Simulation summary

At the hybrid DFT (HSE06) level, substitutional Ga on the Hg site in Ag₂HgSiS₄ [I4̄2m] (1 out of 4) (remark: doubtful) shows a net spin moment of the cell of 0.500 μB and a largest spin moment on one atom of 0.142 μB. According to r²SCAN+D3(BJ), a neutral Ga vacancy defect in GaAl₄N₅ [Cm] (50-atom host supercell) has a net spin moment of the cell of 3 μB and a largest spin moment on one atom of 0.545 μB. At the DFT (r2SCAN) level, a neutral Be vacancy defect (site 2 of 4) in Be₄CdZn₃Te₈ [P3m1] (48-atom host supercell) (remark: doubtful: the moment doesn't fit the electron count, so bands are partly filled on this k-mesh) shows a net spin moment of the cell of 1.114 μB and a largest spin moment on one atom of 0.157 μB. At the BEEF-vdW level, a neutral In vacancy defect in ZnInF₅ [C2/c] (28-atom host supercell) shows a net spin moment of the cell of 2.999 μB and a largest spin moment on one atom of 0.403 μB. At the PBEsol+SOC level, a neutral Al vacancy defect (site 1 of 2) in Al₂TaNbO₈ [C2] (24-atom host supercell) shows a net spin moment of the cell of 2.975 μB, a largest spin moment on one atom of 0.570 μB and a largest orbital moment on one atom, in size of 0.003 μB. At the DFT (r2SCAN) level, Ge substituting for Ga in K2LiGaF6 [Fm-3m] (1 in 4) shows a net spin moment of the cell of 1 μB and a largest spin moment on one atom of 0.315 μB. According to DFT (r2SCAN), substitutional C on the N site (site 2 of 3) in wurtzite-derived Zn₃MoN₄ (1 out of 16) has a net spin moment of the cell of 1 μB and a largest spin moment on one atom of 0.256 μB. At the AM05 level, a neutral N vacancy defect (site 6 of 8) in Sc₂In₃Ga₃N₈ [Cm] (32-atom host supercell) (remark: doubtful) shows a net spin moment of the cell of 0.005 μB and a largest spin moment on one atom of 0.001 μB. According to DFT (r2SCAN), substitutional Se on the Br site (next to 2 K and 2 Sr) in KSrBr₃ [Cmcm] (1 out of 18) has a net spin moment of the cell of 1 μB and a largest spin moment on one atom of 0.750 μB. At the DFT (PBEsol) level, a neutral Se vacancy (site 1 of 2) in Sr5SSe4 [I4/mmm] (30-atom cell) (remark: doubtful) shows a net spin moment of the cell of 0.162 μB and a largest spin moment on one atom of 0.006 μB. According to PBEsol+U, Ni substituting for Zn in ilmenite-type ZnTiO3 [R-3] (25% Ni) has a net spin moment of the cell of 2 μB and a largest spin moment on one atom of 1.707 μB. At the hybrid DFT (HSE06) level, substitutional Ge on the As site (site 4 of 6) in InAl₄BAs₆ [P3m1] (1 out of 24) (remark: doubtful) shows a net spin moment of the cell of 0.000 μB and a largest spin moment on one atom of 0.000 μB. At the DFT (PBEsol) level, substitutional Mn on the Zn site in zinc metasilicate (ZnSiO₃) [Ibam] (1 out of 8) shows a net spin moment of the cell of 5 μB and a largest spin moment on one atom of 4.072 μB. According to r²SCAN+rVV10, a neutral O vacancy defect in MnB₂GeO₆ [R3̄] (40-atom host supercell) has a net spin moment of the cell of 20 μB and a largest spin moment on one atom of 4.431 μB. At the vdW-DF-cx level, Rh substituting for Lu in LuVO4 [C2/c] (1 in 4) shows a net spin moment of the cell of 3.967 μB and a largest spin moment on one atom of 2.533 μB. According to DFT (r2SCAN), Mo substituting for Ga in hexagonal InGaO3 [P63/mmc] (1 in 6) (remark: doubtful: the moment doesn't fit the electron count, so bands are partly filled on this k-mesh) has a net spin moment of the cell of 2.875 μB and a largest spin moment on one atom of 1.634 μB. According to hybrid DFT (HSE06), substitutional Ti on the Nb site in LiNbTe₂ [P6₃/mmc] (1 out of 8) (remark: doubtful) has a net spin moment of the cell of 0.500 μB and a largest spin moment on one atom of 0.352 μB. According to DFT (LDA), Cd substituting for Al in CsAlSe2 [Ama2] (1 in 8) has a net spin moment of the cell of 0.904 μB and a largest spin moment on one atom of 0.143 μB. At the r²SCAN+D3(BJ) level, substitutional Al on the Nb site in niobium(V) oxide (Nb₂O₅) [P1̄] (1 out of 8) shows a net spin moment of the cell of 2 μB and a largest spin moment on one atom of 1.105 μB. At the TM level, a neutral Co vacancy defect (site 2 of 2) in Co₃C₂Se₂O₁₀ [C2/m] (34-atom host supercell) (remark: doubtful: the moment doesn't fit the electron count, so bands are partly filled on this k-mesh) shows a net spin moment of the cell of 13.44 μB and a largest spin moment on one atom of 2.616 μB. According to HISS, a neutral interstitial F atom in CaBi₂RuO₆ [R3] (30-atom host supercell) has a net spin moment of the cell of 7 μB and a largest spin moment on one atom of 1.847 μB. According to DFT (PBEsol), substitutional Ga on the Zr site (4-fold site) in Zr₃GeO₈ [I4̄2m] (1 out of 12) has a net spin moment of the cell of 0.908 μB and a largest spin moment on one atom of 0.079 μB. According to vdW-DF, Mo substituting for Si in stannite Cu2HgSiTe4 [I-42m] (1 in 5) (remark: doubtful: the moment doesn't fit the electron count, so bands are partly filled on this k-mesh) has a net spin moment of the cell of 1.75 μB and a largest spin moment on one atom of 1.632 μB. At the hybrid DFT (HSE06) level, substitutional C on the N site (site 1 of 8) in In₂Ga₃Al₃N₈ [R3m] (3.12% C substitution) (remark: doubtful) shows a net spin moment of the cell of 1 μB. At the r²SCAN+D3(BJ) level, a neutral native N interstitial in CaB₂N₄H₁₆ [C2/m] (69-atom host supercell) shows a net spin moment of the cell of 1 μB and a largest spin moment on one atom of 0.108 μB. At the DFT (r2SCAN) level, Co substituting for Cu in CuTa2O6 [Imm2] (1 in 4) shows a net spin moment of the cell of 6 μB and a largest spin moment on one atom of 2.618 μB. At the DFT (LDA) level, a neutral Rb vacancy defect in RbK₃Cu₂As₂ [Pm] (32-atom host supercell) (remark: doubtful) shows a net spin moment of the cell of 0.221 μB and a largest spin moment on one atom of 0.055 μB. According to vdW-DF2, a neutral Nb interstitial in Lu2AlNbO7 [Cm] (33-atom cell) has a net spin moment of the cell of 1 μB and a largest spin moment on one atom of 0.493 μB. At the DFT (PBEsol) level, substitutional Bi on the Sn site in Rb₂Sn₂O₃ [R3̄m] (12.5% Bi substitution) (remark: doubtful) shows a net spin moment of the cell of 0.406 μB and a largest spin moment on one atom of 0.075 μB. According to MN15-L, substitutional S on the F site in SrPdF₆ [R3̄m] (1 out of 24) has a net spin moment of the cell of 1 μB and a largest spin moment on one atom of 0.654 μB. At the hybrid DFT (HSE06) level, substitutional P on the Si site (site 2 of 5) in Sn₂Si₅ [C2/m] (1 out of 30) (remark: doubtful) shows a net spin moment of the cell of 0.500 μB and a largest spin moment on one atom of 0.033 μB. According to WC, substitutional Ti on the Cd site in černýite (CCdTS) (1 out of 4) (remark: doubtful) has a net spin moment of the cell of 0.327 μB and a largest spin moment on one atom of 0.136 μB.